Simulation summary

Formula, System, Theory, Remark, Result
"near-interface O vacancy with 2 N substituted for 2 O beside it, for amorphous SiO2 on amorphous InGaZnO4", 3.3 angstroms inside the InGaZnO4 (amorphous) from interface 1, HISS, one site in one model; includes a wider rearrangement of the stack; an unsure charge correction; the same calculation in HSE06 missed its lab check, +6/+5 CTL referenced to the VBM of amorphous InGaZnO4 2.04 eV
N_O + F near the interface of amorphous Al2O3 on amorphous InGaZnO4, 2.5 angstroms inside the InGaZnO4 (amorphous) from interface 1, TASK, one site in one model; a metastable level in HSE06; includes a wider rearrangement of the stack; an unsure charge correction; the same calculation in HSE06 missed its lab check, +4/+3 CTL referenced to the VBM of amorphous InGaZnO4 1.39 eV; -1/-2 CTL referenced to the VBM of amorphous InGaZnO4 1.10 eV
V_O + S near the interface of a-HfO2 on a-InGaZnO4, 5.7 angstroms inside the HfO2 (amorphous) from interface 1, HISS, one site in one model; a metastable level in HSE06; the defect moves or rebonds away from this site; includes a wider rearrangement of the stack; the same calculation in HSE06 missed its lab check, +1/0 CTL referenced to the VBM of amorphous InGaZnO4 3.00 eV